{"formula": "monoclinic ZrO2", "sg": "P21/c", "case": "W on Zr's site, charge +1, spin 1/2, about C1 symmetry, nucleus: O with 1 W at 1.91 Å and 2 Zr at 2.18 to 2.21 Å, 1.91 Å from the atom with the most spin", "xc": "DFT-HSE06", "¹⁷O principal hyperfine coupling constant (smallest in magnitude) [MHz]": 6.85, "¹⁷O A-tensor eigenvalue of intermediate magnitude [MHz]": -9.45, "¹⁷O HFC principal value Aii (greatest in magnitude) [MHz]": 12.6, "core-polarization contribution to the ¹⁷O isotropic hyperfine coupling constant [MHz]": 1.04}
{"formula": "monoclinic HfO2", "sg": "P2_1/c, No. 14", "case": "Si–Sn complex (SiHf–SnHf), charge -1, spin 1/2, about C1 symmetry, nucleus: O with 2 Hf at 2.04 to 2.06 Å and 1 Sn at 2.16 Å, 2.16 Å from the atom with the most spin", "xc": "DFT-HSE06", "remark": "this charge is never the stable one", "¹⁷O principal hyperfine coupling constant (smallest in magnitude) [MHz]": -21.7, "¹⁷O A-tensor eigenvalue of intermediate magnitude [MHz]": -21.9, "¹⁷O HFC principal value Aii (greatest in magnitude) [MHz]": -46.3, "core-polarization contribution to the ¹⁷O isotropic hyperfine coupling constant [MHz]": 6.28}
{"formula": "alpha-Al2O3", "sg": "R-3c, No. 167", "case": "Ca–vacancy complex (CaAl–VO), charge +2, spin 1/2, about C1 symmetry, nucleus: O with 3 Al at 1.84 to 1.91 Å and 1 Ca at 2.33 Å, 2.67 Å from the atom with the most spin", "xc": "DFT-HSE06", "¹⁷O principal hyperfine coupling constant (smallest in magnitude) [MHz]": 0.74, "¹⁷O A-tensor eigenvalue of intermediate magnitude [MHz]": 0.80, "¹⁷O HFC principal value Aii (greatest in magnitude) [MHz]": -12.6, "core-polarization contribution to the ¹⁷O isotropic hyperfine coupling constant [MHz]": 3.40}
{"formula": "rock-salt MgO", "case": "Li–N complex (LiMg–NO), charge -1, spin 1/2, about C4v symmetry, nucleus: O with 5 Mg at 2.04 to 2.08 Å and 1 Li at 2.17 Å, 3.03 Å from the atom with the most spin, mean of 4 alike", "xc": "DFT-HSE06", "¹⁷O principal hyperfine coupling constant (smallest in magnitude) [MHz]": -1.77, "¹⁷O A-tensor eigenvalue of intermediate magnitude [MHz]": -1.77, "¹⁷O HFC principal value Aii (greatest in magnitude) [MHz]": -9.97, "core-polarization contribution to the ¹⁷O isotropic hyperfine coupling constant [MHz]": 2.03}